Computed values

Task: estimate the HSE result for Ba4Mg4As3PO2 (Amm2, no. 38).
Answer: calculated density 4.762 g cm⁻³, average nearest-neighbor distance ⟨dNN⟩ 2.546 Å, lattice constant a 6.222 Å, cell length b 6.222 Å, c-axis length 16.83 Å and mean interatomic distance between arsenic and its 8 nearest neighbouring atoms 3.064 Å

Task: estimate the GGA-PBEsol result for Mg incorporated on the In sublattice (Mg_{In}) (site 2 of 2) in CoIn (P6/mmm, no. 191) (on 1 of 18 sublattice sites).
Answer: lattice constant a 5.156 Å, c-axis length 4.357 Å, mean distance between the dopant and its 6 nearest neighbours 2.636 Å and change in cell volume per atom -0.154 %

Task: estimate the LAK result for the (010) surface of orthorhombic ZnGeN2 (16.0 Å slab).
Answer: electron affinity χ 4.01 eV

Task: estimate the r²SCAN result for Fe incorporated on the In sublattice (Fe_{In}) in InN (on 1 of 18 sublattice sites).
Answer: lattice constant a 3.532 Å, c-axis length 5.701 Å, mean distance between the dopant and its 4 nearest neighbours 1.999 Å and change in cell volume per atom -1.506 %

Task: estimate the HSE result for Cu substituting for Ag in Zr2AgIn (P4/mmm) (1 in 8).
Answer: density of states N(E) averaged over approximately EF ± 0.4 eV 0.650 states/eV per atom

Q: What does HSE give for the (010) surface of K2Ag2GeSe4 (Fddd, no. 70) (6.8 Å slab)?
A: The electron affinity χ is 2.95 eV.

Task: estimate the optB88-vdW result for a neutral Se-on-Cu antisite defect (Se_{Cu}) in CuGePSe (R3m, no. 160) (28-atom simulation cell).
Answer: density of states N(E) averaged over approximately EF ± 0.4 eV 0.315 states/eV per atom

Task: estimate the HSE result for Ag incorporated on the Cd sublattice (Ag_{Cd}) (site 2 of 2) in Cd2AlBiO6 (R3, no. 146) (on 1 of 8 sublattice sites) (remark: doubtful: it includes the strain energy of another functional's geometry).
Answer: energy of substitution 3.33 eV

Task: estimate the HISS+SOC result for the (110) surface of Ba2CaSeO6 (Fm-3m, no. 225) (8.7 Å slab).
Answer: electron affinity χ 2.68 eV

Task: estimate the GGA-PBEsol result for the (11-20) surface of HfTiAsP (P-3m1, no. 164) (9.0 Å slab).
Answer: average nearest-neighbor distance ⟨dNN⟩ 2.447 Å, height difference between the highest and lowest nuclei in the film 7.666 Å and shortest interatomic distance 2.316 Å

Q: What does GGA-PBEsol give for the (11-20) surface of Hf3NbAl2C2 (P3m1) (6.4 Å film)?
A: The work function φ is 3.33 eV.

Task: estimate the HSE result for Ag2CdSiSe2Te2 (Fmm2, no. 42).
Answer: computed smallest direct gap 1.028 eV

Q: What does r2SCAN+D3(BJ) give for CsRbMgSn (Amm2)?
A: The computed largest spacing between adjacent energy levels near the Fermi level is 0.431 eV and the computed E_gap (HOMO-LUMO) is 0.431 eV.

Q: What does r²SCAN give for a neutral Se-on-Hg antisite in HgGaAlS3Se (P1) (35-atom cell, from the pure elements)?
A: The formation enthalpy is 2.03 eV.

Task: estimate the HSEsol result for a (110)-oriented slab of CaCuBi (thickness ~9 Å, Mg replacing the outermost Ca atoms).
Answer: electron affinity χ 3.94 eV

Task: estimate the GGA-PBEsol result for Pb4Cd2Se5Te (P-3m1, no. 164) (remark: doubtful: the gap is so narrow that the bands may be inverted).
Answer: conduction-band effective mass 0.14 m₀

Q: What does r²SCAN give for C substituting for N (next to 2 In and 4 Sc) in Sc3InN4 (I4/mmm) (6.25% C) (remark: doubtful: the moment doesn't fit the electron count, so bands are partly filled on this k-mesh)?
A: The cell spin magnetic moment is 0.699 Bohr magnetons and the maximum spin magnetic moment on a single atom is 0.218 Bohr magnetons.

Task: estimate the PET-OMAD-S (machine-learned potential) result for a neutral missing C atom (v_{C}) in Hf4CN3 (C2/m, no. 12) (pure-element reservoirs, 48-atom supercell).
Answer: formation enthalpy 2.20 eV

Q: What does v2-sregTM give for a neutral missing Au atom (v_{Au}) (14-fold site) in Ca4Au3Sb (I4/mmm, no. 139) (32-atom simulation cell) (remark: doubtful)?
A: The density of states N(E) averaged over approximately EF ± 0.4 eV is 0.486 states/eV per atom.

Q: What does MACE-MPA-0 (machine-learned potential) give for the (11-20) surface of Y4SnC2Bi (P-6m2) (3.6 Å film)?
A: The surface energy γ is 0.83 J/m^2.

Q: What does r2SCAN+SOC give for a neutral Sc vacancy in ScRhPt2 (P4/mmm) (32-atom cell, from the pure elements)?
A: The formation enthalpy is 5.20 eV.

Task: estimate the rVV10 result for P incorporated on the As sublattice (P_{As}) in AsOF (P2_1/c, no. 14) (on 1 of 8 sublattice sites).
Answer: energy of substitution -0.73 eV

Task: estimate the PBEsol+SOC result for DyPd2In (Fm-3m, no. 225).
Answer: computed electronic band gap 0.00 eV

Task: estimate the GGA-PBEsol result for Ca2SnTe3 (P-3m1, no. 164).
Answer: C13 31.73 GPa, C33 66.19 GPa, C44 36.43 GPa, Poisson's ratio (Hill) 0.254, polycrystalline longitudinal sound velocity 3.832 km s⁻¹ and shear sound speed (polycrystalline) 2.202 km s⁻¹